Calculated properties

the gas-phase reaction Fe(hfac)3 → Fe(hfac)2 + hfac, hfac: hexafluoroacetylacetonato by PBE0-D3(BJ) (remark: not checked against measurements; a ground state's spin is unsure) => bond dissociation enthalpy, ΔH_298 215.3 kJ mol⁻¹, ΔS(298 K, 1 bar) for the reaction 210 J/(mol K)
a-Al2O3 on (-201)-oriented β-Ga2O3, Al atom (bonded to 4 O at 1.74 to 1.79 Å; 3.5 Å from the defect's centre; 3.7 Å into the amorphous Al2O3 from the interface) at an O vacancy (charge +2; 5.4 Å into the amorphous Al2O3 from the interface) in a stack by PBEsol ΔSCF on HSE06 geometries (remark: atoms' shifts narrowly missed their lab check; one small model of the interface; the glass has partly ordered; includes a wider rearrangement of the stack; atoms move off their sites; the frozen core made Al's shifts 12% off in test molecules) => XPS binding-energy shift of Al 2p from the same atom's defect-free value 0.34 eV, initial-state contribution to the Al 2p core-level shift relative to the same atom without the defect 0.38 eV, final-state component of the Al 2p CLS vs. the same atom in the defect-free cell -0.04 eV
gas-phase dissociation Al(NEt2)⁺ → Al + NEt2⁺ (rearranged) by ωB97M-V//ωB97X-D3(BJ) (remark: not checked against measurements) => dissociation energy at 0 K 1.16 eV
single gas-phase pair of neutral H and He atoms, lowest electronic state found, classical scattering, repulsive part of the potential, vs. center-of-mass energy by scalar-relativistic MP2 (remark: not checked against measurements) => momentum transfer cross-section σ_mt at a collision energy of 100 eV 0.119 Å², momentum transfer cross-section σ_mt at a collision energy of 300 eV 0.0329 Å²
amorphous InGaZnO4, Zn atom (neighbours O at 1.94, 1.95, 1.95 and 2.26 Å; nearest metal Zn at 3.15 Å; 2.22 Å from the defect) at an O vacancy (charge +2; the missing O was bonded to 2 Ga and 1 Zn; nearest metals Ga at 2.1 Å, Zn at 2.2 Å, Ga at 2.6 Å, Zn at 3.0 Å and In at 3.2 Å) by LAK ΔSCF on r²SCAN geometries (remark: not checked against measurements; a learned potential made the glass; without the cell's charged background, about 0.2 eV higher per unit of positive charge) => Zn 2p XPS binding energy shift vs. the mean over Zn atoms in the defect-free film 0.00 eV
amorphous SiO2 with 4.1 OH per nm², etch step (*O)2SiF2 + MeOH(g) → (*O)SiF2(OCH3) + *OH (MeOH breaking the Si-O back bond; once the site has reacted with 1 HF), at the Si that starts bonded to F at 1.57, F at 1.58, O at 1.59 and O at 1.61 Å, whose 1.61 Å bond breaks, 1.45 nm² cell by transition-state theory on rev-vdW-DF2//r²SCAN+rVV10 (remark: r2SCAN+rVV10 missed its lab check on barriers; a higher saddle may lie on the way; one patch of a glass that a learned potential made; one site of one small amorphous model; the surface is metastable, as it has a lower form) => log10 reaction rate (s⁻¹ per free site, from gas, 1 Torr, 250 °C) -4.6, log10 reaction rate (s⁻¹ per free site, from gas, 1 Torr, 600 °C) -2.0, log10(k/s⁻¹) for barrier crossing from the adsorbed state at 25 °C -11.5, log10(k/s⁻¹) for barrier crossing from the adsorbed state at 250 °C -1.5, log10(k/s⁻¹) for barrier crossing from the adsorbed state at 600 °C 3.8
ScAl7N8 [Cm], interstitial Ti, an ordered alloy, with the pure elements as reservoirs by HSE06 (remark: a lower state may be missing; a hybrid suits this metal reservoir poorly; not checked against measurements) => formation energy ΔE_f with the Fermi level at the center of the bandgap 3.35 eV, stable charge state q at midgap E_F 2 e, formation energy (charge +4, Fermi level at VBM) -5.59 eV, formation energy (charge +3, Fermi level at VBM) -4.37 eV, formation energy (charge +2, Fermi level at VBM) -2.03 eV, formation energy (charge +1, Fermi level at VBM) 1.78 eV
formation of CH2OH* and H* from CH3OH* on the Ru(0001) slab with EtCp preadsorbed at a surface density of 1.9 nm⁻², A = 1.59 nm² by optB88-vdW//rev-vdW-DF2 (remark: the same calculation in rev-vdW-DF2 missed its lab check on clean surfaces' barriers; it binds differently on the clean surface; the clean surface's cell may differ in width) => TS energy shift, covered minus clean surface, gas-referenced 0.21 eV
gas-phase reaction AlMe2Br → AlMe2 + Br by a collision-limit estimate on ωB97M-V//PBE0-D3(BJ) (remark: not checked against measurements) => upper-limit estimate of log10(k_∞ / s⁻¹) at T = 200 °C -32.6, upper-limit estimate of log10(k_∞ / s⁻¹) at T = 300 °C -24.1, upper-limit estimate of log10(k_∞ / s⁻¹) at T = 400 °C -18.1
gaseous TiF2(NH2), name: amidodifluorotitanium by PBE0-D3(BJ)//ωB97X-D3(BJ) (remark: not checked against measurements; a ground state's spin is unsure) => electron affinity (adiabatic) 0.41 eV, vertical detachment energy (VDE) of the anion 0.88 eV
clean W(110) surface, O atom (bonded to H and C, and to W of the surface; donating an H bond to O) of intact adsorbed hexafluoroacetylacetone (enol), 0.88 nm⁻² coverage by PBEsol ΔSCF on r²SCAN+rVV10 geometries (remark: its lab check passed, but had no case like this) => Fermi-referenced O 1s XPS binding energy calibrated to a single measured peak 532.90 eV
gas-phase DEA pathway of Se(SiH3)2 with Se(SiH3)⁻ as the ionic fragment and SiH3 as the neutral fragment by B2GP-PLYP-D3(BJ)//ωB97X-D3(BJ) (remark: not checked against measurements) => thermochemical threshold at 0 K 0.67 eV
monolayer WSe2 capped with amorphous HfO2, Hf atom (bonded to 7 O at 1.98 to 2.34 Å; 2.0 Å from the defect's centre; 2.9 Å into the amorphous HfO2 from the interface) at an O dangling bond (backed by two Hf) (charge -1; 1.6 Å into the amorphous HfO2 from the interface) in a stack by PBEsol ΔSCF on HSE06+D3(BJ) geometries (remark: atoms' shifts narrowly missed their lab check; one small model of the interface; the frozen core made Hf's shifts 21% too large in test molecules) => Hf 4f chemical shift from the average binding energy in the bulk-like region of the amorphous HfO2 in the absence of the defect 0.06 eV, initial-state contribution to the Hf 4f core-level shift relative to the mean line position inside defect-free amorphous HfO2 0.10 eV, final-state term in ΔE_B(Hf 4f), taking the interior mean of the defect-free amorphous HfO2 as zero -0.04 eV
single gas-phase pair of neutral Cr and Bi atoms, lowest-energy spin-unrestricted solution found by scalar-relativistic r²SCAN => expectation value of the total spin-squared operator S² at r = 0.7 Å 0.77, expectation value of the total spin-squared operator S² at r = 0.8 Å 0.78, expectation value of the total spin-squared operator S² at r = 0.9 Å 0.75, expectation value of the total spin-squared operator S² at r = 1 Å 0.78, expectation value of the total spin-squared operator S² at r = 1.1 Å 1.00, expectation value of the total spin-squared operator S² at r = 1.2 Å 3.97
amorphous In-Zn oxide (In:Zn = 1:1), In atom (bonded to 5 O and 1 H; to 5 O without the defect; 1.93 Å from the defect) at interstitial H (charge -1; as H on metal; nearest metals Zn at 1.8 Å, In at 1.9 Å, Zn at 2.0 Å, Zn at 3.0 Å and In at 3.1 Å) by LAK on r²SCAN geometries (remark: such values missed their lab check, which had only other elements; a learned potential made the glass; it may ionize in a larger cell; usually not the lowest form at this charge) => ¹¹⁵In quadrupolar coupling constant C_Q -123 MHz
fluorinated bixbyite In2O3(111), F areal density 3.4 × 10¹⁴ cm⁻², top In atom (originally bonded to 3 O and 3 F) carrying 1 C2H5 (the surface has 1 F fewer), cell area 1.78 nm² by r²SCAN+rVV10 (remark: a state may be metastable) => Bader charge on In 1.76 e, total Bader charge of the ligands -0.37 e, outward shift of the In atom 0.20 angstrom, shortest In–surface bond length 2.12 angstrom, number of remaining In–surface bonds 5
alpha-Al2O3 [No. 167], Sb_Al, net spin moment: 0 μB for charge +2, 1 μB for charge +1 by HSE06 (remark: one charge is never the lowest (negative U); such energies were too low in their lab check) => vertical emission energy for radiative capture of an electron by the defect in charge state +2 1.78 eV, vertical optical transition energy for electron ionization at q = +1 5.60 eV, vertical transition energy for radiative hole capture, initial charge state +1 2.51 eV, E_abs for hole photoemission to the valence band from q = +2 (vertical) 6.33 eV
OH-terminated amorphous HfO2 (6.7 OH nm⁻²), reaction O-H* + HfCl4 → O-HfCl3* + HCl, 1.19 nm² surface unit cell, gas-phase pressure of 10 Pa by transition-state theory on optB88-vdW//r²SCAN+rVV10 (remark: r2SCAN+rVV10 missed its lab check on sticking probabilities; one patch of a glass that a learned potential made) => base-10 logarithm of the per-site net rate in s⁻¹ at 150 °C, assuming no competing reactions 0.7, base-10 logarithm of the per-site net rate in s⁻¹ at 250 °C, assuming no competing reactions 2.9, base-10 logarithm of the per-site net rate in s⁻¹ at 350 °C, assuming no competing reactions 3.9, base-10 logarithm of the per-site net rate in s⁻¹ at 450 °C, assuming no competing reactions 4.0
single gas-phase pair of neutral Cr and Ge atoms, lowest electronic state identified by scalar-relativistic r²SCAN => energy difference ΔE between the second-lowest and lowest electronic configurations found at a separation of 2.2 Å 0.01 eV
(312) twin boundary in NiSi with the MnP structure by PBEsol (remark: not checked against measurements; a lower structure may exist) => grain boundary energy per unit area 1.060 J/m²
single gas-phase pair of neutral I and W atoms, lowest-energy state found, with respect to the isolated atoms by scalar-relativistic r²SCAN (remark: not checked against measurements) => pair potential V(r) at r = 0.9 Å 483.9 eV, pair potential V(r) at r = 1 Å 310.5 eV, pair potential V(r) at r = 1.1 Å 202.7 eV
Mo_6/AlN(10-10) (clean surface), no chemical reaction with the support by PBEsol (remark: the same calculation in r2SCAN+rVV10 missed its lab check; a larger cell may hold a lower, longer shape; the flat form isn't level) => energy of the heaped or upright form less the flat-lying form 0.69 eV
polar orthorhombic (Pca21) Hf0.5Zr0.5O2 with Gd on 6.25% of the cation sites and compensating vacancies on 1.56% of the O sites, (001) thin film, in-plane biaxial strain -1%, one Hf15Zr15Gd2O63 quasirandom supercell, homogeneous ferroelectric switching along the Pbcm path in which O²⁻ penetrates the cation planes by r²SCAN+rVV10 (remark: not checked against measurements) => activation barrier for ferroelectric switching 141.7 meV per formula unit, energy of the switched state relative to the initial state, with the dopant sites unchanged 3.4 meV per formula unit, ½ΔP on switching, c-axis component 65.7 μC cm⁻²
β-Si3N4(0001) surface terminated with 6.0 NH2 and 6.0 NH per nm², band of the rock of CH3 bonded to N (the 4th highest in wavenumber of 4 such; one mode per cell) at the reacting site after the step N-H* + SiMe3(NMe2) → N-SiMe2(NMe2)* + CH4, simulation cell of 1.5 nm² by PBEsol (remark: such values missed their lab check in r2SCAN+rVV10; the product may have lower forms) => vibrational frequency in the harmonic approximation 1039 cm⁻¹
Rh(cod) adsorbed on Rh(111), cod: 1,5-cyclooctadiene by rev-vdW-DF2 (remark: this method missed its lab check) => formation energy referenced to solid Rh and gas-phase CH4 and H2 6.74 eV
the gas-phase dissociative ionization e⁻ + BCl2(NHtBu) → BCl(NHtBu) + Cl⁺ + 2 e⁻ by r²SCAN-D4//ωB97X-D3(BJ) (remark: not checked against measurements) => thermochemical threshold at 0 K 17.97 eV
hydrogen interstitial in an amorphous Al2O3 capacitor stack with Ru(0001) electrodes, located in the electrode at a distance of 3.1 Å from interface #1, areal concentration 10.5×10¹³ cm⁻² by LAK (remark: one site in one model; not checked against measurements) => defect formation energy, E_F set by the metal electrode, μ from the total energy of the H2 molecule 0.38 eV
free-standing wurtzite (P6_3mc) GaN(0001) slab with 4 cation layers, 2 by 2 cell, the positive face taking up 3 F⁻ and the negative face the same number of H⁺ for every 35 Å² by r²SCAN+rVV10 (remark: not checked against measurements) => effective coordination number (ECN) in cation layer 1, counting from the positively polarised face 4.2, effective coordination number (ECN) in cation layer 2, counting from the positively polarised face 4.0, effective coordination number (ECN) in cation layer 3, counting from the positively polarised face 4.0, effective coordination number (ECN) in cation layer 4, counting from the positively polarised face 4.0
amorphous Ga-Zn oxide (Ga:Zn = 1:1), O atom (bonded to 2 Ga and 1 Zn at 1.81 to 1.96 Å), defect-free, quenched sample 2 by LAK on r²SCAN geometries (remark: such values missed their lab check; a learned potential made the glass) => C_Q (e²qQ/h) of ¹⁷O 4.68 MHz
C [Fd-3m], Ti on C's site, neutral by HSE06 (remark: from a small supercell, whose images affect the defect strongly) => distance between Ti and its 3 nearest C neighbours 1.78 angstrom, Ti–C stretching force constant for the 3 nearest C neighbors 34.3 eV/Å², Ti–C distance (4th nearest C atom) 2.06 angstrom, Ti–C stretching force constant for the 4th nearest C atom 12.9 eV/Å²
Si(110) slab with H atoms on the remaining surface sites, band of the wag of BH2 bonded to Si (one mode per cell) at the reacting site after the step BH3(g) → BH2* + H* (at two bonded surface atoms (bare Si and bare Si)), simulation cell of 1.3 nm² by r²SCAN+rVV10 (remark: not checked against measurements; this method's intensities are noisy on Si and Ge, and weak ones by twofold or more; the product may have lower forms) => IR intensity per cell from the dynamic dipole normal to the surface 1.5 km/mol
gaseous Co(NO)⁺, doublet, cation of: nitrosylcobalt by ωB97X-D3(BJ) => ZPE 0.175 eV